Crystal	System	Theory	Remark	Result
Si0.5Ge0.5(100)-(2×1), with one Cl on each dimer atom	surface Si atom (bonded to Cl and 2 Si, and to C of the adsorbate; 2.0 Å below the adsorbate-free surface's top heavy atom) beside reacted C2H4 (inserted into a surface Ge-Si bond), coverage 0.82 per nm²	r2SCAN on r2SCAN+rVV10 geometries	one random arrangement of the alloy; other products may be lower	Q_Bader of Si (ground state) 1.47 e; Bader atomic charge q(Si) in the core-hole final state, hole charge counted 0.16 e
pristine β-Si₃N₄(0001)	surface Si atom (bonded to 3 N, and to As of the adsorbate; 0.3 Å below the adsorbate-free surface's top heavy atom) beside reacted AsH3 (split into AsH (on N and Si), H (on Si) and H (on N)), θ = 0.67 nm⁻²	r2SCAN on r2SCAN+rVV10 geometries	the surface is metastable, as it has a lower form; other products may be lower	Q_Bader of Si (ground state) 2.68 e; Bader atomic charge q(Si) in the core-hole final state, hole charge counted 2.19 e
(0001)-oriented α-Al₂O₃ with its surface hydroxylated to 15.3 bridging OH per nm²	Si atom (in a molecule with no bond to the surface; bonded to 3 O and C) of intact adsorbed (3-aminopropyl)triethoxysilane, θ = 0.73 nm⁻²	r2SCAN on r2SCAN+rVV10 geometries	-	Q_Bader of Si (ground state) 3.09 e; Bader atomic charge q(Si) in the core-hole final state, hole charge counted 2.92 e; number of electrons gained by the adsorbate on core-hole formation from Bader analysis, which overestimates the charge transfer 0.07
GaAs(110), with one OH on each top Ga and one H on each top As	Si atom (in SiH3; bonded to 3 H, and to O of the surface) of the adsorbed product of the step O-H* + SiH3(NiPr2) → O-SiH3* + HNiPr2, coverage 0.74 per nm²	r2SCAN on r2SCAN+rVV10 geometries	the surface is metastable, as it has a lower form; the product may have lower forms	Q_Bader of Si (ground state) 2.79 e; Bader atomic charge q(Si) in the core-hole final state, hole charge counted 2.21 e; number of electrons gained by the adsorbate on core-hole formation from Bader analysis, which overestimates the charge transfer 0.30